Simulation summary

AgBS2O8 in P4/ncc
functional: r²SCAN
nearest neighbours (S–O): 1.43 Å
nearest neighbours (B–O): 1.46 Å
nearest neighbours (Ag–O): 2.70 Å

LaPd3Ga in Imma, No. 74
functional: r²SCAN
nearest neighbours (Pd–Ga): 2.51 Å
nearest neighbours (La–Pd): 3.10 Å

YCu2In5 in Immm
functional: r²SCAN
nearest neighbours (Cu–In): 2.55 Å
nearest neighbours (Y–Cu): 3.31 Å

Co3MnS4 in P-43m, No. 215
functional: r²SCAN
nearest neighbours (Mn–S): 2.27 Å
nearest neighbours (Co–S): 2.31 Å

BaIn2Al2 in I4/mmm
functional: r²SCAN
nearest neighbours (Al–Al): 2.63 Å
nearest neighbours (In–Al): 2.87 Å
nearest neighbours (Ba–Al): 3.65 Å

Mg3RhPt2 in P4/mmm
functional: r²SCAN
nearest neighbours (Mg–Rh): 2.66 Å
nearest neighbours (Mg–Pt): 2.71 Å

FrNaHgTe2 in Cmme, No. 67
functional: r2SCAN+rVV10
nearest neighbours (Hg–Te): 2.63 Å
nearest neighbours (Na–Te): 3.11 Å
nearest neighbours (Fr–Te): 4.01 Å

KTl2In3Cl6 in C2/m, No. 12
functional: r2SCAN+rVV10
nearest neighbours (K–Cl): 3.05 Å
nearest neighbours (In–Cl): 3.09 Å
nearest neighbours (Tl–Cl): 3.16 Å

AcAgCr2O8 in P-3m1, No. 164
functional: r²SCAN
nearest neighbours (Cr–O): 1.64 Å
nearest neighbours (Ag–O): 2.37 Å
nearest neighbours (Ac–O): 2.58 Å

Zr2Ni2Pd in P4/mbm, No. 127
functional: r²SCAN
nearest neighbours (Ni–Ni): 2.47 Å
nearest neighbours (Zr–Ni): 2.57 Å
nearest neighbours (Ni–Pd): 2.75 Å

Y2NiAl4Si2 in I4/mmm, No. 139
functional: r²SCAN
nearest neighbours (Ni–Al): 2.43 Å
nearest neighbours (Al–Si): 2.70 Å
nearest neighbours (Y–Si): 2.94 Å

Rb2LaBiSe4 in P2/m
functional: r2SCAN+rVV10
nearest neighbours (Bi–Se): 2.97 Å
nearest neighbours (La–Se): 3.01 Å
nearest neighbours (Rb–Se): 3.41 Å

Ba2Ag3InSn4 in P-4m2
functional: r²SCAN
nearest neighbours (Ag–Sn): 2.76 Å
nearest neighbours (In–Sn): 2.92 Å
nearest neighbours (Ba–Sn): 3.64 Å

CaAg2Ga3 in P6/mmm, No. 191
functional: r²SCAN
nearest neighbours (Ag–Ga): 2.72 Å
nearest neighbours (Ca–Ag): 3.16 Å

Y2MoRu5B2 in P4/mbm, No. 127
functional: r²SCAN
nearest neighbours (Ru–B): 2.24 Å
nearest neighbours (Mo–Ru): 2.66 Å
nearest neighbours (Y–B): 2.78 Å

MnAu6Zn8 in R-3, No. 148
functional: r²SCAN
nearest neighbours (Au–Zn): 2.55 Å
nearest neighbours (Mn–Au): 2.70 Å